Simulation summary

r²SCAN run on orthorhombic ordered Ge0.625Si0.375 (space group Pmm2), +0.75% uniaxial strain parallel to [100] finished: first-shell Ge bond distance (max.) = 2.451 Å, mean strain normal to the load axis = -0.146 %
GGA-PBE run on monoclinic ordered ZnGe0.5Si0.5N2 (space group P21), biaxially strained by +1.5% in the (100) plane finished: first-shell Ge bond distance (max.) = 1.886 Å, out-of-plane strain normal to (100) = -0.886 %
GGA-PBEsol run on monoclinic ordered PtPdGe0.5Si1.5 (space group Pm), biaxially strained by -1.6% in the (001) plane finished: first-shell Ge bond distance (max.) = 2.828 Å, out-of-plane strain normal to (001) = 1.870 %
rev-vdW-DF2 run on monoclinic ordered Sn0.25Ge0.75Se (space group Pm), +0.75% uniaxial strain parallel to [010] finished: first-shell Ge bond distance (max.) = 2.637 Å, mean strain normal to the load axis = -0.282 %
LDA run on orthorhombic HfSn2GeO8 (space group Cmm2), -1.5% uniaxial strain parallel to [100] finished: first-shell Ge bond distance (max.) = 1.926 Å, mean strain normal to the load axis = 0.302 %
r²SCAN run on monoclinic ordered W0.75Mo0.25Ge0.25Si1.75 (space group Cm), biaxially strained by +1.2% in the (001) plane finished: first-shell Ge bond distance (max.) = 2.698 Å, out-of-plane strain normal to (001) = -0.517 %
GGA-PBE run on orthorhombic ordered Si0.125Ge0.875 (space group Pmm2) finished: first-shell Ge bond distance (max.) = 2.502 Å
GGA-PBEsol run on orthorhombic Si2GeO6 (space group C222), biaxially strained by +1.5% in the (001) plane finished: first-shell Ge bond distance (max.) = 1.734 Å, out-of-plane strain normal to (001) = -1.909 %
LDA run on Ta2Si2CGe3 (space group Cmm2) (remark: doubtful: the cell's symmetry or starting geometry may have kept it from a lower structure) finished: first-shell Ge bond distance (max.) = 3.016 Å
r²SCAN run on orthorhombic ordered Si2.5Ge0.5C2 (space group Imm2), biaxially strained by -2.25% in the (001) plane finished: first-shell Ge bond distance (max.) = 2.269 Å, out-of-plane strain normal to (001) = 1.573 %
GGA-PBEsol run on monoclinic Sn4Ge3Si5 (space group Cm), biaxially strained by +2% in the (100) plane finished: first-shell Ge bond distance (max.) = 2.688 Å, out-of-plane strain normal to (100) = -1.881 %
GGA-PBE run on monoclinic ordered Ge0.25Si0.75O2 (space group C2/m), biaxially strained by +1.5% in the (010) plane finished: first-shell Ge bond distance (max.) = 1.964 Å
GGA-PBEsol run on orthorhombic SnGeSi4 (space group Imm2), biaxially strained by +1% in the (001) plane finished: first-shell Ge bond distance (max.) = 2.431 Å, out-of-plane strain normal to (001) = -0.838 %
rev-vdW-DF2 run on monoclinic ordered Sn0.5Ge0.5Se0.75Te0.25 (space group Pm), biaxially strained by -1.5% in the (001) plane finished: first-shell Ge bond distance (max.) = 2.831 Å, out-of-plane strain normal to (001) = 0.738 %
GGA-PBEsol run on monoclinic ordered NiGe0.125Si0.875 (space group Pm), biaxially strained by +2% in the (100) plane finished: first-shell Ge bond distance (max.) = 2.773 Å, out-of-plane strain normal to (100) = -2.064 %
GGA-PBEsol run on monoclinic ordered Ge0.5Si0.5O2 (space group P21), biaxially strained by -1.5% in the (001) plane finished: first-shell Ge bond distance (max.) = 1.756 Å, out-of-plane strain normal to (001) = 0.176 %
GGA-PBEsol run on orthorhombic ordered Zr0.5Ti0.5Ge (space group Pmmn) finished: first-shell Ge bond distance (max.) = 2.908 Å
GGA-PBEsol run on orthorhombic ordered Ge0.125Si0.875 (space group Pmm2), at p = 4 GPa finished: first-shell Ge bond distance (max.) = 2.363 Å, ΔV/V_0 = -3.955 %
r²SCAN run on YGe3 (space group Cmcm), -3% biaxial strain in the (001) plane finished: first-shell Ge bond distance (max.) = 2.970 Å, out-of-plane strain normal to (001) = 2.034 %
GGA-PBEsol run on orthorhombic ordered Ge0.75Si0.25 (space group Pmn21), -0.75% uniaxial strain parallel to [001] finished: first-shell Ge bond distance (max.) = 2.469 Å
GGA-PBEsol run on orthorhombic PtNiGe2 (platinum nickel germanide) (space group Pmc21), -1% uniaxial strain parallel to [001] finished: first-shell Ge bond distance (max.) = 2.904 Å, mean strain normal to the load axis = 0.392 %
GGA-PBE run on monoclinic GeSi2N4 (space group Cc), biaxially strained by -1% in the (010) plane finished: first-shell Ge bond distance (max.) = 1.866 Å, out-of-plane strain normal to (010) = 0.595 %
GGA-PBE run on orthorhombic Pt2NiGe2 (platinum nickel germanide) (space group Amm2) finished: first-shell Ge bond distance (max.) = 2.743 Å
GGA-PBEsol run on Ni2GeSi (space group P21/m), -1% biaxial strain in the (001) plane finished: first-shell Ge bond distance (max.) = 2.745 Å, out-of-plane strain normal to (001) = 1.063 %
GGA-PBEsol run on monoclinic TiMoGeSi3 (space group C2), biaxially strained by -2.25% in the (001) plane finished: first-shell Ge bond distance (max.) = 2.717 Å, out-of-plane strain normal to (001) = 1.333 %
LDA run on orthorhombic ordered Si0.5Ge0.5 (space group Pmm2), biaxially strained by +3% in the (001) plane finished: first-shell Ge bond distance (max.) = 2.458 Å, out-of-plane strain normal to (001) = -2.557 %
GGA-PBEsol run on monoclinic ordered PbSi0.5Ge1.5 (space group Cm), +2.4% uniaxial strain parallel to [001] finished: first-shell Ge bond distance (max.) = 2.737 Å, mean strain normal to the load axis = -0.769 %
GGA-PBE run on monoclinic GeSiCSn (space group Cm), biaxially strained by -0.75% in the (100) plane finished: first-shell Ge bond distance (max.) = 2.702 Å, out-of-plane strain normal to (100) = 0.387 %
rev-vdW-DF2 run on orthorhombic ordered GeS0.5Se0.5 (space group Pmn21) finished: first-shell Ge bond distance (max.) = 2.602 Å
r²SCAN run on triclinic Sn2Ge5Si5 (space group P1) finished: first-shell Ge bond distance (max.) = 2.571 Å
GGA-PBEsol run on SnGeSe4 (space group P21/c), +0.8% uniaxial strain along [010] finished: first-shell Ge bond distance (max.) = 2.797 Å, mean strain normal to the load axis = -0.221 %
GGA-PBE run on orthorhombic RhGe (rhodium germanide) (space group Pnma) finished: first-shell Ge bond distance (max.) = 2.896 Å